Simulation summary

Q: What does derived from G₀W₀@HSE06 give for Mg2TeSe (space group R3m)?
A: The band gap increase from HSE06 to G0W0 is 0.99 eV.

Q: What does HSE06 give for BaAg2S2 (space group P-3m1)?
A: The theoretical minimum vertical gap between the valence and conduction bands is 2.00 eV and the theoretical electronic band gap Eg with SOC included is 1.98 eV.

Task: estimate the PBEsol+DMFT at 600 K with a fixed double counting, paramagnetic result for LiCo2Ni8 (space group C2/m).
Answer: theoretical paramagnetic-phase band gap from dynamical mean-field theory 0.0 eV, DMFT mass enhancement 2.29, DMFT Sommerfeld coefficient Cel/T per formula unit 191.1 mJ/(mol K²), largest single-axis instantaneous local moment from dynamical mean-field theory 1.70 μB and maximum single-axis long-lived local moment of the paramagnetic phase from DMFT 1.12 μB

Q: What does r²SCAN give for MnFeSn4 (101) (space group I422)?
A: The surface energy is 0.7 J/m^2.

Q: What does r2SCAN+DMFT at 600 K with a fixed double counting, paramagnetic give for Co2Ga2Ge (space group P-3m1)?
A: The theoretical paramagnetic-phase band gap from dynamical mean-field theory is 0.0 eV, the DMFT mass enhancement is 1.34, the DMFT Sommerfeld coefficient Cel/T per formula unit is 9.1 mJ/(mol K²), the largest single-axis instantaneous local moment from dynamical mean-field theory is 1.36 μB and the maximum single-axis long-lived local moment of the paramagnetic phase from DMFT is 0.14 μB.

Q: What does HSE06 give for SrAlH5 (space group Pbcm)?
A: The theoretical minimum vertical gap between the valence and conduction bands is 4.37 eV.

Task: estimate the r2SCAN+rVV10 result for Sr2Bi (110) (space group I4/mmm).
Answer: surface energy 0.7 J/m^2

Q: What does r²SCAN give for AlAsO3 (aluminum arsenite) (space group R-3)?
A: The average volume per atom is 13 Å³/atom.

Task: estimate the r²SCAN result for Mn2CoGe (100) (space group Imm2).
Answer: surface energy 1.6 J/m^2

Task: estimate the r²SCAN result for the (2-1-13) surface of BiMgO3 (space group R3) (remark: may be polar).
Answer: surface energy 0.7 J/m^2

Q: What does r2SCAN+rVV10 give for rock-salt LaSb (space group Fm-3m) (no spin)?
A: The D_calc is 6.20 g/cm³, the cohesive energy is 5.01 eV/atom and the DOS(EF) is 0.071 per eV per atom.
When LaSb (Fm-3m) is measured, the cohesive energy is 913 kJ/mol (heats of formation).

Q: What does r²SCAN give for ZrFe3Ge2 (space group P6/mmm)?
A: The formation energy is -0.3 eV/atom.